First-principles data

a-InGaZnO4 at a low density of 4.75 g/cm³, Ga atom (bonded to 4 O at 1.81 to 1.88 Å), defect-free, melt-quenched sample 8; LAK on r²SCAN geometries (remark: such values missed their lab check; a learned potential made the glass); quadrupole coupling C_Q of ⁷¹Ga 19.2 MHz
amorphous Ga2O3, Ga atom (bonded to 4 O; 3.61 Å from the defect) at an O vacancy (charge 0; the missing O was bonded to 3 Ga; nearest metals Ga at 1.6 Å, Ga at 1.6 Å, Ga at 1.9 Å, Ga at 3.4 Å and Ga at 3.5 Å); r²SCAN (remark: such values missed their lab check; a learned potential made the glass); quadrupole coupling C_Q of ⁷¹Ga 19.7 MHz; field-gradient asymmetry η 0.38
amorphous In-Ga-Zn oxide (In:Ga:Zn = 2:1:1), Ga atom (bonded to 4 O; 3.39 Å from the defect) at an O vacancy (charge 0; the missing O was bonded to 2 In and 1 Ga; nearest metals In at 1.6 Å, In at 1.8 Å, In at 2.7 Å, Ga at 2.8 Å and Ga at 3.4 Å); LAK on r²SCAN geometries (remark: such values missed their lab check; a learned potential made the glass); quadrupole coupling C_Q of ⁷¹Ga 24.8 MHz
amorphous In-Ga-Zn oxide (In:Ga:Zn = 4:1:1), Ga atom (bonded to 5 O; 3.91 Å from the defect) at an O vacancy holding two H (charge 0; as two H on metals; the missing O was bonded to 3 In and 1 Ga; nearest metals In at 2.2 Å, In at 2.2 Å, In at 2.2 Å, Ga at 2.3 Å and In at 3.1 Å); HSE06 on r²SCAN geometries (remark: such values missed their lab check; a learned potential made the glass); quadrupole coupling C_Q of ⁷¹Ga 7.0 MHz